Computed values

sinoite (disilicon dinitride oxide), point defect Co_Si, charge -1, spin 2, about C1 symmetry, nucleus: N with 2 Si at 1.68 Å and 1 Co at 1.88 Å, 1.88 Å from the atom with the most spin; HSE06; ¹⁴N isotropic hyperfine coupling constant: 7.52 MHz; axial part b of the ¹⁴N hyperfine interaction (A∥ = a_iso + 2b): -1.47 MHz; e²Qq/h (¹⁴N): -0.93 MHz; asymmetry parameter η: 0.61; ∫(ρ↑ − ρ↓) dV over the atom's Voronoi cell: 0.199 electrons; s-orbital spin population in the atom's PAW sphere: 0.012 electrons
aluminum nitride, Li_Al–V_N complex, charge 0, spin 1/2, about Cs symmetry, nucleus: N with 4 Al at 1.84 to 1.93 Å, 3.14 Å from the atom with the most spin, mean of 2 alike; DD-PBE0 on HSE06 geometries; ¹⁴N isotropic hyperfine coupling constant: 5.09 MHz; axial part b of the ¹⁴N hyperfine interaction (A∥ = a_iso + 2b): 1.39 MHz; e²Qq/h (¹⁴N): 0.40 MHz; ∫(ρ↑ − ρ↓) dV over the atom's Voronoi cell: 0.027 electrons
gallium(III) nitride, Fe_Ga–F_i complex, charge -1, spin 5/2, about Cs symmetry, nucleus: N with 3 Ga at 1.88 to 1.96 Å and 1 Fe at 2.06 Å, 2.06 Å from the atom with the most spin; r2SCAN on HSE06 geometries (remark: in a test radical the isotropic part was over 25% off the all-electron value); ¹⁴N isotropic hyperfine coupling constant: 7.69 MHz; axial part b of the ¹⁴N hyperfine interaction (A∥ = a_iso + 2b): 1.43 MHz
β-silicon nitride, point defect Os_Si, charge -1, spin 1/2, about Cs symmetry, nucleus: N with 2 Si at 1.67 Å and 1 Os at 1.89 Å, 1.89 Å from the atom with the most spin; r2SCAN on HSE06 geometries (remark: in a test radical the isotropic part was over 25% off the all-electron value); ¹⁴N isotropic hyperfine coupling constant: 9.08 MHz; axial part b of the ¹⁴N hyperfine interaction (A∥ = a_iso + 2b): 3.31 MHz
h-boron nitride, Si_B–V_N complex, at the measured lattice, charge +1, spin 1/2, about C2 symmetry, nucleus: N with 2 B at 1.44 to 1.47 Å and 1 Si at 1.71 Å, 2.83 Å from the atom with the most spin, mean of 2 alike; PBEsol on HSE06 geometries; ¹⁴N isotropic hyperfine coupling constant: 5.26 MHz; axial part b of the ¹⁴N hyperfine interaction (A∥ = a_iso + 2b): 1.55 MHz; e²Qq/h (¹⁴N): 0.57 MHz; ∫(ρ↑ − ρ↓) dV over the atom's Voronoi cell: 0.025 electrons